Computed values

[DFT-HSE06] ordered YAl₀.₅Ga₀.₅O₃ (P2₁/c): E_mix (ref. YGaO₃ and YAlO₃, both Pnma) = 3.801 meV atom⁻¹